DFT results

| compound | system | functional | remark | one third of the trace of the 29Si hyperfine tensor A, atom with the most spin, charge state +1 [MHz] |
|---|---|---|---|---|
| C vacancy near the interface of SiO2 on 4H-SiC(11-20) | in 4H-SiC, 6.8 Å from interface 2, site coordinated by 4 Si | HSE06 hybrid DFT | one site in one model; this method missed its lab check | -120.7 |